Simulation summary

[HSE06] an O vacancy near the interface of orthorhombic HfO2(100) on amorphous SiO2, 1.8 Å into the orthorhombic HfO2 from interface 2, at a site bonded to 3 Hf (remark: one site in one model; not converged with the cell's size; this method missed its lab check): vertical +1 → 0 transition level above the valence band maximum of orthorhombic HfO₂ = 5.21 eV, Franck-Condon relaxation energy in charge state 0 after the vertical transition from +1 = 1.17 eV, vertical 0 → +1 transition level above the valence band maximum of orthorhombic HfO₂ = 2.83 eV, Franck-Condon relaxation energy in charge state +1 after the vertical transition from 0 = 1.20 eV, ΔQ (+1/0) = 3.8 amu^½ Å